Simulation summary

intermediate 1 for oxidative attack of H$_{2}$O$_{2}$ on the In-P bond of In(OH)$_{2}$(H$_{2}$O)-PH$_{2}$ (InP model cluster) in aqueous solution, 4 further explicit waters, etchant at 1 mol/L, multistep oxidation; at this point: with the bond whole and no new group other than water on the metal after the oxidant has split / ωB97M-V/SMD//B3LYP-D4 / bond order (Wiberg) of the In–P linkage to the departing fragment 0.68 / IAO-derived charge of the indium center 1.37 e / leaving P atom charge (IAO) 0.85 e
silicon-rich hydrogenated amorphous silicon nitride (SiN:H) with 13% H (modelled as Si52N56H16), reaction Si-Si + HCl → Si-Cl + H-Si of one molecule with one Si-Si bond, at one 2.28 Å bond picked as typical, with the attacked Si bonded to 2 N and 2 Si, and the leaving Si to 2 N and 2 Si at angles of 86°, 102° and 119° to the bond / r²SCAN+rVV10 (remark: barely checked against measurements; the glass is a bond-switching model; other bonds change too; probably about 0.2 eV too low, to judge by coupled cluster on molecules; the highest of 2 saddles; the attacked bond doesn't fully break) / barrier height ΔE‡ relative to the infinitely separated molecule and glass 1.36 eV / barrier height from the molecule's lowest-energy configuration adjacent to the bond 1.13 eV
gas-phase abstraction Pt(CH3)3Cp + NH2 → Pt(CH2)(CH3)2Cp + NH3 / ωB97M-V//ωB97X-D3(BJ) (remark: this method missed its lab check on activation energies) / 298 K activation enthalpy for the doublet channel measured from the separated-reactant asymptote 22.7 kJ/mol
monoclinic ZrO$_{2}$, technetium incorporated on the zirconium sublattice, charge -1, spin 1, about C1 symmetry, nucleus: O with 3 Zr at 2.13 to 2.25 Å and 1 Tc at 2.22 Å, 2.22 Å from the atom with the most spin / r²SCAN on HSE06 geometries / e²qQ/h for ¹⁷O -1.64 MHz / net unpaired spin inside the atomic Voronoi polyhedron 0.028 electrons
Ti$_{2}$AlN (P6$_{3}$/mmc), migration of the oxygen interstitial, highest-energy transition state of (001) in-plane migration, O with 2 Al and 1 Ti neighbors / DFT-r2SCAN / partial charge on oxygen from Bader analysis -1.67 e / oxygen atomic volume V from Bader partitioning 12.2 Å³
InN:O (P6₃mc) with [O] = 8.9×10²⁰ cm⁻³ (2.78% of N sites), neutral dopants in a periodic supercell, undoped r2SCAN lattice parameters, without SOC / DFT-r2SCAN (remark: the same calculation in HSE06 missed its lab check) / m$_{opt}$,∥c (undoped host, RBA, matched electron concentration) 0.402 m0 / m$_{opt}$,⊥c (undoped host, RBA, matched electron concentration) 0.440 m0
a-InZnO (In:Zn = 1:1), Zn atom (bonded to 5 O at 1.94 to 2.22 Å), undefected host, quenched structure no. 7 / DFT-r2SCAN (remark: such values missed their lab check; a learned potential made the glass; the sign means little, as η is near 1) / nuclear quadrupole coupling constant C_Q of ⁶⁷Zn -30.3 MHz / asymmetry parameter η of the electric field gradient tensor 0.99
CdSe (P6$_{3}$mc), substitutional Ca solute on the Cd site at the (0001) deformation fault (I2), charge state 0 / r²SCAN (VASP) / defect relaxation volume away from the fault, in the bulk-like region 11.9 Å³